| Compound | Case | Method | Remark | ΔEB(F 1s) relative to gas-phase C₄F₆, F bonded to C at 1.35 Å [eV] | Final-state (screening) part of the F 1s shift (relative to F bonded to C in gaseous C4F6, F-C 1.35 Å) [eV] |
|---|---|---|---|---|---|
| aminated monoclinic HfO₂(001) (bridging NH₂: 3.8 nm⁻², bridging OH: 3.8 nm⁻²) | F atom (in C4F5; bonded to C; F-C 1.36 Å) of reacted hexafluorobutadiene (split into C4F5 (on O) and F (on Hf)), surface coverage 0.95 nm⁻² | r²SCAN ΔSCF on r²SCAN+rVV10 geometries | not checked against measurements; the surface is metastable, as it has a lower form; other products may be lower; less sure, as electrons probably drifted into a level that the hole pulls down | -2.05 | -1.12 |